DFT results

According to r²SCAN+DMFT at 600 K with a fixed double counting, paramagnetic, with an assumed rate for phonons, MnFeB2 [Amm2] has an electrical resistivity ρ of the paramagnetic phase at 600 K from DMFT of 88 μΩ-cm.